monoclinic Na$_{2}$ZnGeO$_{4}$ (Pc) | r2SCAN | minimum Ge–O interatomic distance: 1.76 Å | minimum Zn–O interatomic distance: 1.94 Å | minimum Na–O interatomic distance: 2.25 Å
CdZn3O4 (P3m1) | r2SCAN | minimum Zn–O interatomic distance: 1.94 Å | minimum Cd–O interatomic distance: 2.14 Å
monoclinic Sr$_{2}$Ag(PO$_{4}$)$_{2}$ (C2/m) | r2SCAN | minimum P–O interatomic distance: 1.52 Å | minimum Ag–O interatomic distance: 2.12 Å | minimum Sr–O interatomic distance: 2.53 Å
monoclinic LiBaBO$_{3}$ (P2$_{1}$/c) | r2SCAN | minimum B–O interatomic distance: 1.37 Å | minimum Li–O interatomic distance: 1.96 Å | minimum Ba–O interatomic distance: 2.71 Å
pyrite-type silicon diarsenide | r2SCAN | first-neighbor distance r(As–As): 2.40 Å | minimum Si–As interatomic distance: 2.53 Å
orthorhombic Zr$_{2}$Te (Pnma) | r2SCAN | minimum Zr–Te interatomic distance: 2.86 Å
Sr2ZnIrO6 (I4/m) | r2SCAN | minimum Ir–O interatomic distance: 1.93 Å | minimum Zn–O interatomic distance: 2.05 Å | minimum Sr–O interatomic distance: 2.58 Å
cubic NaPd$_{3}$O$_{4}$ (Pm-3n) | r2SCAN | minimum Pd–O interatomic distance: 2.00 Å | minimum Na–O interatomic distance: 2.45 Å
rhombohedral ordered CdSe$_{0.25}$S$_{0.75}$ (R3m) | r2SCAN+rVV10 | minimum Cd–S interatomic distance: 2.53 Å | minimum Cd–Se interatomic distance: 2.61 Å
orthorhombic Cs$_{2}$AgNbS$_{4}$ (Fddd) | r2SCAN+rVV10 | minimum Nb–S interatomic distance: 2.30 Å | minimum Ag–S interatomic distance: 2.53 Å | minimum Cs–S interatomic distance: 3.53 Å
orthorhombic La$_{2}$Ga$_{4}$O$_{9}$ (Pbam) | r2SCAN | minimum Ga–O interatomic distance: 1.80 Å | minimum La–O interatomic distance: 2.34 Å
trigonal Ba$_{3}$Ir$_{2}$H$_{12}$ (P-3m1) | r2SCAN | minimum Ir–H interatomic distance: 1.66 Å | minimum Ba–H interatomic distance: 2.75 Å
orthorhombic SrAlO(BO$_{3}$) (Pccn) | r2SCAN | minimum B–O interatomic distance: 1.36 Å | minimum Al–O interatomic distance: 1.74 Å | minimum Sr–O interatomic distance: 2.45 Å
MgAs2O6 (P-31m) | r2SCAN | minimum As–O interatomic distance: 1.83 Å | minimum Mg–O interatomic distance: 2.14 Å
AlCr5S8 (F-43m) | r2SCAN | minimum Al–S interatomic distance: 2.29 Å | minimum Cr–S interatomic distance: 2.36 Å
cubic Li$_{10}$B$_{14}$O$_{25}$Cl$_{2}$ (F23) | r2SCAN | minimum B–O interatomic distance: 1.37 Å | minimum Li–O interatomic distance: 1.98 Å | minimum Li–Cl interatomic distance: 2.41 Å